Simulation summary

transition-state theory on rev-vdW-DF2//r²SCAN+rVV10 run on amorphous SiO2 with 4.1 OH per nm², reaction O-[C4H12NSi]* + Hf(MeCp)2Me(OMe) → O-Hf(MeCp)2(OMe)* + [C4H12NSi]Me (Hf(MeCp)2Me(OMe) = methoxo(methyl)bis(methylcyclopentadienyl)hafnium) at a full inhibitor layer of bis(dimethylamino)dimethylsilane (bound by SiMe2(NMe2)2 + H* → SiC4H12N* + C2H7N; 2.1 per nm²), 1.45 nm² cell, gas at 10 Pa (remark: not checked against measurements; a higher saddle may lie on the way; an unconfirmed saddle; one patch of a glass that a learned potential made; the slab has a lower form; with estimated vibrations) finished: base-10 logarithm of the unimolecular rate constant from the adsorbed state in s⁻¹ at 250 °C = -14.9
transition-state theory on optB88-vdW//r²SCAN+rVV10 run on clean ruthenium (0001) surface, reaction [C5H6O2]H* + HfCpCl3 → [C5H6O2]Hf(C5H5)Cl2* + HCl (HfCpCl3 = trichloro(cyclopentadienyl)hafnium) at a full inhibitor layer of acetylacetone (enol) (bound by Hacac → C5H7O2* + ½ H2; 2.5 per nm²), supercell area 1.57 nm², p_gas = 10 Pa (remark: not checked against measurements; from a constrained structure, not a true saddle; the products lie above the transition state; with estimated vibrations) finished: base-10 logarithm of the unimolecular rate constant from the adsorbed state in s⁻¹ at 250 °C = 6.7
transition-state theory on rev-vdW-DF2//r²SCAN+rVV10 run on amorphous HfO₂ surface with an OH density of 6.7 nm⁻², reaction [C4H9O3P]H* + MoO2Cl2 → [C4H9O3P]MoOCl2(OH)* at a full inhibitor layer of butylphosphonic acid (bound by BuPO3H2 + OH* → PC4H10O3* + H2O; 3.3 per nm²), less one molecule per cell,, supercell area 1.19 nm², p_gas = 10 Pa (remark: not checked against measurements; one patch of a glass that a learned potential made; with estimated vibrations) finished: base-10 logarithm of the unimolecular rate constant from the adsorbed state in s⁻¹ at 400 °C = 3.3
transition-state theory on optB88-vdW//r²SCAN+rVV10 run on O-bound bis(tert-butylimido)(dimethylamido)molybdenum fragment from the reaction of Mo(NtBu)2(NMe2)2 with surface O-H (byproduct HNMe2) on amorphous Al₂O₃ having 7.2 OH per nm², reaction Mo(NtBu)2(NMe2)* + H2 → MoH(NtBu)(NHtBu)(NMe2)*, supercell area 2.22 nm², p_gas = 10 Pa (remark: not checked against measurements; one patch of a glass that a learned potential made; the precursor's own reaction is doubtful; the slab has a lower form; with estimated vibrations) finished: base-10 logarithm of the unimolecular rate constant from the adsorbed state in s⁻¹ at 250 °C = -5.1
transition-state theory on HSE06-D3(BJ)//r²SCAN+rVV10 run on NH₂/NH-terminated amorphous Si₃N₄ (4.3 NH₂/nm², 4.3 NH/nm²), reaction [C2H3O2]* + TiCl4 → Cl* + [C2H3O2]TiCl3 at a full inhibitor layer of acetic acid (bound by AcOH + NH2* → C2H3O2* + NH3; 4.3 per nm²), less one molecule per cell,, supercell area 1.16 nm², p_gas = 10 Pa (remark: not checked against measurements; its edge-sharing tetrahedra may be unusually reactive; one patch of a glass that a learned potential made; the slab has a lower form; with estimated vibrations) finished: base-10 logarithm of the unimolecular rate constant from the adsorbed state in s⁻¹ at 250 °C = -8.1